First-principles data

Compound, System, Functional, Remark, Result
a-SiO₂ slab with 4.1 surface OH per nm², "reaction O-H* + Co(iPr-amd)2 → O-Co(iPr-amd)* + HiPr-amd (Co(iPr-amd)2 = bis(N,N'-diisopropylacetamidinato)cobalt) at a full inhibitor layer of (dimethylamino)trimethylsilane (bound by SiMe3(NMe2) + H* → SiC3H9* + C2H7N; 2.8 per nm²), in-plane cell area 1.45 nm², pressure of the gas 10 Pa", transition-state theory on rev-vdW-DF2//r²SCAN+rVV10, "not checked against measurements; a higher saddle may lie on the way; from a constrained structure, not a true saddle; one patch of a glass that a learned potential made; the slab has a lower form; the true top may be higher; with estimated vibrations", "log10 of the net rate per site in s⁻¹ at 150 °C, ignoring competing reactions -33.2; log10 of the net rate per site in s⁻¹ at 250 °C, ignoring competing reactions -28.2; log10 of the net rate per site in s⁻¹ at 350 °C, ignoring competing reactions -24.7"
clean (0001) facet of Ru, "reaction Ru(EtCp)2 → C14H17Ru* + H* (by C-H scission; Ru(EtCp)2 = bis(ethylcyclopentadienyl)ruthenium) at a full inhibitor layer of butylsilane (bound by SiH3(nBu) → SiC4H10* + H2; 6.3 per nm²), in-plane cell area 1.57 nm², pressure of the gas 10 Pa", transition-state theory on rev-vdW-DF2//r²SCAN+rVV10, "not checked against measurements; a surface atom is drawn up, over an unknown barrier; from a constrained structure, not a true saddle; the reference layer relaxed to a lower form; with estimated vibrations", "Arrhenius activation energy at 250 °C, relative to the adsorbed state 6.45 eV; log10 k_fwd (k_fwd in s⁻¹, adsorbed reactant) at 250 °C -49.3; log10 γ (γ = reaction probability per collision) at 250 °C -62.6"
a-HfO₂ slab with 6.7 surface OH per nm², "reaction [CH3S]* + HfCl4 → Cl* + [CH3S]HfCl3 at a full inhibitor layer of methanethiol (bound by MeSH + OH* → CH3S* + H2O; 3.3 per nm²), less one molecule per cell,, slab cell with a surface area of 1.19 nm²", optB88-vdW//r²SCAN+rVV10, not checked against measurements; one patch of a glass that a learned potential made, overall energy change of reaction from isolated reactants to isolated products 0.13 eV
bare TiN(100), "tricarbonyl(cycloheptatriene)molybdenum adsorbed on a full inhibitor layer of ethanol (bound by EtOH → C2H5O* + ½ H2; 6.7 per nm²), 1.78 nm² cell", r²SCAN+rVV10, not checked against measurements; its electronic state is in doubt, molecular ΔE_ads (negative for binding) -0.49 eV
clean (110) facet of W, "reaction MoO2(acac)2 → C10H13MoO6* + H* (by C-H scission; MoO2(acac)2 = bis(acetylacetonato)dioxomolybdenum) at a full inhibitor layer of butanethiol (bound by BuSH → C4H9S* + ½ H2; 6.1 per nm²), less one molecule per cell,, in-plane cell area 1.48 nm², pressure of the gas 10 Pa", transition-state theory on r²SCAN+rVV10, not checked against measurements; an unconfirmed saddle; assumes that the H is carried off; the reference layer relaxed to a lower form; with estimated vibrations, "log10 of the net rate per site in s⁻¹ at 150 °C, ignoring competing reactions -12.0; log10 of the net rate per site in s⁻¹ at 250 °C, ignoring competing reactions -10.8; log10 of the net rate per site in s⁻¹ at 350 °C, ignoring competing reactions -10.0"